Calculated properties

Crystal & Symmetry & System & Theory & Remark & top zone-centre optical mode [cm⁻¹] \\
\hline
strontium stannate (SrSnO$_3$) & Imma & biaxially strained by -4.5% in the (001) plane, cell otherwise fixed & PET-OMat-S (machine-learned potential) & without LO-TO splitting & 801 \\
NaBaCeAsO6 & F-43m, #216 & -3% biaxial strain in the (001) plane & PBEsol & without LO-TO splitting & 828 \\